Calculated properties

[DFT (r2SCAN)] Zr2IrAu [Pmc21], on the lattice of Zr2NiAu: density of states within about 0.2 eV of the Fermi level = 0.578 states/eV per atom
[PBEsol+DMFT] Ni3NbTe4 [P-43m]: largest lasting moment of a d shell in the paramagnet = 0.191 μB, largest instantaneous moment of a d shell = 1.745 μB, mass enhancement of the quasiparticles = 1.461
[DFT (PBEsol)] GaMo4C2P [P-6m2]: formation energy = -0.24 eV/atom
[hybrid DFT (HSE06)] Al4In2As3P3 [P3m1], -1.5% (0001) biaxial strain: volume = 22.8 Å³/atom
[PET-MAD-S 1.6+D3(BJ) (machine-learned potential)] C2H8AtN [C2/m] (remark: doubtful: it relaxed to a cell whose proportions differ from the given one's by over 8%): shear modulus (Hill average) = 6.65 GPa, Young's modulus (Hill average) = 16.15 GPa, Poisson's ratio (Hill average) = 0.215
[HISS] Nb3Mo5 [Imm2]: density of states within about 0.2 eV of the Fermi level = 0.392 states/eV per atom
[DFT (r2SCAN)] Co5Cr2Mn [Cmmm]: formation energy = 0.33 eV/atom
[MACE-MPA-0 (machine-learned potential)] trimanganese silicide [Fm-3m], +0.5% strain applied along the [111] axis: energy relative to the unstrained cell = 0.246 meV/atom, uniaxial stress, positive in tension = 1.447 GPa
[DFT (PBEsol)] NpNi2Ge2 [P4/mmm], +1.5% uniaxial strain along [001]: magnetic moment = 0.01 μB/atom
[MACE-MPA-0 (machine-learned potential)] NbYPb2O6 [C2/m]: volume = 14.9 Å³/atom
[DFT (PBEsol)] Ni2SiGe [Fm-3m], at 8 GPa: density of states within about 0.2 eV of the Fermi level = 0.366 states/eV per atom, mean Fermi velocity = 6.576 10⁵ m/s
[MACE-MPA-0 (machine-learned potential)] Sn2Cr5V [P-4m2]: lowest optical phonon at the zone centre (negative if imaginary) = 62.41 cm⁻¹